compound, case, method, Bader charge of the reacting Si atom at the transition state [e], Bader charge of the reacting C atom at the transition state [e], Bader charge of the reacting Cl atom at the transition state [e], Bader charge of the reacting H atom at the transition state [e]
"α-cristobalite SiO2(101) with mixed OSiMe3/OH termination (2.4 and 2.4 nm⁻², respectively)", "etch step (*O)Si(CH3)3 + HCl(g) → (*O)SiCl(CH3)2 + CH4(g) (HCl replacing CH3), 1.63 nm² cell", r2SCAN+rVV10, 2.98, -0.44, -0.71, 0.17